{"formula": "Zr5Sn3Ge", "sg": "P63/mcm", "case": "species: H2, start: crystal", "xc": "PBE", "energy released on H2 uptake [eV per molecule]": 0.59, "gravimetric H2 uptake in the first step [%]": 0.51}
{"formula": "Zr6GeSb2", "sg": "P-62m", "case": "species: H2, start: crystal", "xc": "PBE", "energy released on H2 uptake [eV per molecule]": 1.33, "gravimetric H2 uptake in the first step [%]": 0.49}
{"formula": "hexagonal Zr5CuSb3", "sg": "P6_3/mcm", "xc": "r2SCAN", "energy released on H2 uptake [eV per molecule]": 0.85, "gravimetric H2 uptake in the first step [%]": 0.46}